Calculated properties

According to HSE, a platinum self-interstitial in cubic rubidium hexachloroplatinate in Fm-3m, no. 225 has a (2−/−) charge transition level above the VBM of 2.94 eV and a (2−/−) charge transition level below the CBM of 0.22 eV. At the r²SCAN level, the (111) surface of CsCl-type HfRu (terminated by Hf over Ru) shows a WF of 3.2 eV. According to r²SCAN, the (001) surface of triclinic Ca2MgAl2Si3O12 in P-1, no. 2 (terminated by O over O and O) has a surface energy γ of 1.3 J m-2. At the HSE level, the (001) surface of monoclinic K2NdP2S7 in P21/c, no. 14 (terminated by S over S and K, from the bulk band edges) (remark: 4f levels left out) shows an electron affinity (EA) of 3.4 eV. According to r2SCAN with HSE06 band edges, a chlorine-for-oxygen substitution in monoclinic indium antimonate in P21/c, no. 14 (crystallographic site 4e at (0.17, 0.17, 0.37), synthesis conditions most favoring the defect) has a defect formation energy with EF halfway between the VBM and CBM of 1.09 eV. According to DD-RSH-CAM, a vacancy on the oxygen sublattice in triclinic Bi2S6O21 in P-1, no. 2 (crystallographic site 2i, (x, y, z) = (0.23, 0.7, 0.03)) (remark: further charges may be stable) has a (2−/−) charge transition level above the VBM of 6.72 eV and a (2−/−) charge transition level below the CBM of 1.69 eV. According to r²SCAN, Hf on La's site next to a vacancy of La in hexagonal La2O3 in P-3m1 (remark: the host may rearrange around v_La(-1)) has an Eb (isolated defects minus complex) for Hf_La⁺ + V_La⁻ -> (Hf_La-V_La)⁰ of 0.98 eV. At the r2SCAN with HSE06 band edges level, an iron-for-magnesium substitution in monoclinic Ba2MgGa2P4 in C2/m, no. 12 shows an emission FWHM at 300 K for electron capture in charge state +3 of 0.31 eV. At the r²SCAN level, a defect pair of a substitutional arsenic atom and a substitutional zinc atom in c-silicon shows a (−/0) charge transition level above the VBM of 0.17 eV. According to HSE, a defect pair of a silicon-for-gallium substitution and a zinc-for-gallium substitution in monoclinic gallium oxide has an Eb (isolated defects minus complex) for Fermi level at the host's own trapped hole's level of -0.14 eV, an Eb (isolated defects minus complex) for EF = Ev + Eg/2 of 0.55 eV, an Eb (isolated defects minus complex) for n-type limit, EF = Ec of 0.55 eV and an Eb (isolated defects minus complex) for neutral pair from neutral constituents of 3.75 eV. According to r²SCAN, the (10-10) surface of hexagonal Cs2NaC6N9 in P63/m, no. 176 (terminated by N over Cs2C2N2) has a surface energy γ of 0.1 J m-2. At the r²SCAN level, the (111) surface of Co3Ni in Pm-3m (ending in Co3Ni over Co3Ni) shows a surface energy γ of 2.3 J m-2. At the r²SCAN level, orthorhombic YTa2N4 in Cmcm, no. 63 shows a density of states at the Fermi energy including spin-orbit interaction of 0.16 per eV per atom and a cohesive energy Ec including the spin-orbit interaction of 7.03 eV/atom. At the HSE level, a germanium self-interstitial in delta-germanium disulfide (remark: further charges may be stable) shows a (0/2+) charge transition level above the VBM of 1.57 eV and a (0/2+) charge transition level below the CBM of 1.79 eV. According to r2SCAN with HSE06 band edges, a barium-for-rubidium substitution in monoclinic RbAg3S2 in C2/m, no. 12 (in the growth regime where the defect forms most readily) has an E_form at the VBM (q = +1) of -0.06 eV and an E_form at the VBM (q = 0) of 1.06 eV. According to r2SCAN with HSE06 band edges, O vacancy in ZnO in F-43m (remark: further charges may be stable) has a (0/2+) charge transition level above the VBM of 1.48 eV and a (0/2+) charge transition level below the CBM of 0.93 eV.